We ran DD-r2SCAN on N replacing O next to H in an interstitial position (N_O–Hᵢ) in α-quartz germanium(IV) oxide (lowest-energy structure taken separately for each charge) (remark: the supercell may bias an open shell's anisotropy; not checked against measurements) and found that its strain derivative of the defect formation energy, dE_f/dε, for biaxial tension in the (001) plane, q = +1, EF at the VBM is 1 meV/%, its strain derivative of the defect formation energy for uniaxial stress along [100] (tensile strain positive), charge state +1, EF at the VBM, minimum over defect orientations is -16 meV/% and its maximum strain derivative of the defect formation energy over orientations, uniaxial tension along [100], charge state +1, Fermi level at the VBM is 12 meV/%.

We ran DD-r2SCAN on Al replacing Si next to an O vacancy defect (Al_Si–Vac_O) in hafnon (hafnium(IV) silicate) (lowest-energy structure taken separately for each charge) (remark: the supercell may bias an open shell's anisotropy; not checked against measurements) and found that its formation energy sensitivity to equibiaxial tensile strain in the (001) plane for the defect with charge 0, ∂E_form/∂ε is 8 meV/%, its lowest slope of formation energy vs. tensile strain among defect orientations, uniaxial stress along [100], charge 0 is -1 meV/% and its highest slope of formation energy vs. tensile strain among defect orientations, uniaxial stress along [100], charge 0 is 9 meV/%.

When Ca replacing Zr next to Nb replacing Zr (Ca_Zr–Nb_Zr) in m-zirconium(IV) oxide (lowest-energy structure taken separately for each charge) is calculated with hybrid DFT (HSE06) (remark: the pair may not be bound; the supercell may bias an open shell's anisotropy; not checked against measurements), the strain derivative of the defect formation energy, dE_f/dε, for biaxial tension in the (001) plane, q = -3, EF at the VBM is -285 meV/% and the slope of defect formation energy vs. tensile strain, uniaxial stress along [100], charge -3, Fermi level at the valence band edge is -159 meV/%.

When Cl on O's site next to Cl on O's site in Cu2O (Pn-3m) (in its lowest form at each charge) is calculated with hybrid DFT (HSE06) (remark: the supercell may bias an open shell's anisotropy; not checked against measurements), the lower bound over defect orientations of the formation energy change per unit tensile biaxial strain in the (001) plane, charge -1, Fermi level at VBM is -14 meV/%, the maximum dE_f/dε over defect orientations for biaxial tensile strain in the (001) plane, q = -1, EF at the VBM is 35 meV/%, the strain derivative of the defect formation energy for uniaxial stress along [110] (tensile strain positive), charge state -1, EF at the VBM, minimum over defect orientations is -40 meV/% and the maximum strain derivative of the defect formation energy over orientations, uniaxial tension along [110], charge state -1, Fermi level at the VBM is 64 meV/%.

We ran hybrid DFT (HSE06) on Sn replacing Si next to Li in an interstitial position (Sn_Si–Liᵢ) in low quartz (silicon(IV) oxide) (lowest-energy structure taken separately for each charge) (remark: the supercell may bias an open shell's anisotropy; not checked against measurements) and found that its formation energy sensitivity to equibiaxial tensile strain in the (001) plane for the defect with charge 0, ∂E_form/∂ε is -156 meV/%, its lowest slope of formation energy vs. tensile strain among defect orientations, uniaxial stress along [100], charge 0 is -110 meV/% and its highest slope of formation energy vs. tensile strain among defect orientations, uniaxial stress along [100], charge 0 is -38 meV/%.

When Ca on Al's site next to a vacancy of Al in alpha-Al2O3 (R-3c) (in its lowest form at each charge) is calculated with DD-r2SCAN (remark: the supercell may bias an open shell's anisotropy; not checked against measurements), the strain derivative of the defect formation energy, dE_f/dε, for biaxial tension in the (001) plane, q = -3, EF at the VBM is -664 meV/%, the strain derivative of the defect formation energy for uniaxial stress along [100] (tensile strain positive), charge state -3, EF at the VBM, minimum over defect orientations is -279 meV/% and the maximum strain derivative of the defect formation energy over orientations, uniaxial tension along [100], charge state -3, Fermi level at the VBM is -171 meV/%.

When In on Hf's site next to N on O's site in monoclinic HfO2 (P21/c) (in its lowest form at each charge) is calculated with DFT (r2SCAN) (remark: the supercell may bias an open shell's anisotropy; not checked against measurements), the strain derivative of the defect formation energy, dE_f/dε, for biaxial tension in the (001) plane, q = +3, EF at the VBM is -58 meV/% and the slope of defect formation energy vs. tensile strain, uniaxial stress along [100], charge +3, Fermi level at the valence band edge is -40 meV/%.

We ran hybrid DFT (HSE06) on La replacing Zr next to an O vacancy defect (La_Zr–Vac_O) in hafnium zirconate (HfZrO₄) (Pc, monoclinic) (ordered alloy, ground-state structure in each charge state) (remark: the supercell may bias an open shell's anisotropy; not checked against measurements) and found that its formation energy sensitivity to equibiaxial tensile strain in the (001) plane for the defect with charge 0, ∂E_form/∂ε is -140 meV/% and its slope of defect formation energy vs. axial tensile strain, uniaxial stress in the [100] direction, q = 0 is -44 meV/%.

We ran DD-r2SCAN on Al replacing Ga next to Mg replacing Ga (Al_Ga–Mg_Ga) in β-gallium sesquioxide (C2/m, monoclinic) (lowest-energy structure taken separately for each charge) (remark: the supercell may bias an open shell's anisotropy; not checked against measurements) and found that its strain derivative of the defect formation energy, dE_f/dε, for biaxial tension in the (001) plane, q = +1, EF at the VBM is -18 meV/% and its slope of defect formation energy vs. tensile strain, uniaxial stress along [100], charge +1, Fermi level at the valence band edge is 1 meV/%.